First-principles data

HSE06 run on monoclinic C4H4CaO6 (anhydrous calcium tartrate) in C2/c, #15, chlorine at the oxygen position (Cl_O), crystallographic site 8f, atomic coordinates (0.1, 0.46, 0.8) finished: donor level (+/0) above E_v = 3.97 eV, donor level (+/0) below E_c = 2.34 eV
HSE06 run on tetragonal Cd4 Mg1 S5 in I-4, #82, sulfur-site vacancy (V_S), Wyckoff position 2c at (0, 0.5, 0.25) finished: transition level (2+/0) above E_v = 1.48 eV, transition level (2+/0) below E_c = 1.11 eV
r2SCAN run on cubic scandium sesquioxide, vacancy–silicon complex (V_Sc–Si_Sc) (remark: the host may rearrange around Si_Sc–v_Sc(+2); the host may rearrange around Si_Sc–v_Sc(+1)) finished: double donor level (2+/+) above E_v = 0.06 eV
HSE06 run on inverse perovskite Ca3SnO, lithium at the calcium position (Li_Ca) finished: acceptor level (0/-) above E_v = 0.00 eV, acceptor level (0/-) below E_c = 0.37 eV
r2SCAN with HSE06 band edges run on orthorhombic PbB4O7 (lead tetraborate) in Pmn2_1, #31, boron-site vacancy (V_B), at (0.25, 0.82, 0.97) on the 4b Wyckoff position (remark: further charges may be stable) finished: transition level (3+/+) above E_v = 0.17 eV, transition level (3+/+) below E_c = 5.45 eV, transition level (+/-) above E_v = 0.99 eV, transition level (+/-) below E_c = 4.64 eV, double acceptor level (-/2-) above E_v = 1.68 eV, double acceptor level (-/2-) below E_c = 3.94 eV
HSE06 run on hexagonal Ba1 Hf1 O9 Si3 in P-6c2, #188, phosphorus at the silicon position (P_Si) finished: transition level (+/-) above E_v = 5.13 eV, transition level (+/-) below E_c = 1.35 eV
r2SCAN with HSE06 band edges run on monoclinic Sc2S3 (discandium trisulfide) in C2/m, #12, zinc at the scandium position (Zn_Sc), 4g site at (0, 0.33, 0) (remark: further charges may be stable) finished: transition level (+/-) above E_v = 0.29 eV, transition level (+/-) below E_c = 1.62 eV
PBE0 run on m-zirconium(IV) oxide, fluorine–silicon complex (F_i–Si_Zr) (remark: the host may rearrange around Si_Zr–F_i(0); Si_Zr–F_i can rearrange into a lower defect) finished: acceptor level (0/-) above E_v = 1.60 eV
HSE06 run on AgCuAl2O4 in P-6m2, Al vacancy (remark: further charges may be stable) finished: double acceptor level (-/2-) above E_v = 0.89 eV, double acceptor level (-/2-) below E_c = 1.45 eV, triple acceptor level (2-/3-) above E_v = 1.14 eV, triple acceptor level (2-/3-) below E_c = 1.20 eV
HSE06 run on cubic Hg3 S4 Zn1 in P-43m, #215, lanthanum at the mercury position (La_Hg) finished: donor level (+/0) above E_v = 1.04 eV, donor level (+/0) below E_c = 0.00 eV
r2SCAN with HSE06 band edges run on Cd2BeO3 in Cmc21, Al on Be's site (remark: further charges may be stable; Its formation energy is below zero at every Fermi level, so either the crystal takes up this defect in bulk, or a competing phase that would limit it isn't listed) finished: donor level (+/0) above E_v = 2.12 eV, donor level (+/0) below E_c = 0.03 eV
HSE06 run on trigonal Ho1 Li3 Sb2 in P-3m1, #164, carbon at the antimony position (C_Sb) (remark: 4f levels left out) finished: acceptor level (0/-) above E_v = 0.00 eV, acceptor level (0/-) below E_c = 0.14 eV